Computed values

a Pca2_1 ZrO2 (101) slab in vacuum (8 cation layers) ([001] polar axis, chlorine replacing oxygen 2 for 1, 1 O replaced per 37 Å² on each face, face polarity from the unrelaxed cut) was studied in r2SCAN+rVV10 (remark: not checked against measurements; the film left that phase as it relaxed, and what it became depends on the search), where its excess stress per face along the cell's 5.06 Å edge (positive if tensile) equals -2.26 N/m, its excess stress per face perpendicular to the cell's 5.06 Å edge (positive if tensile) equals 0.59 N/m and its magnitude of the shear excess stress per face along the cell's 5.06 Å edge equals 0.03 N/m.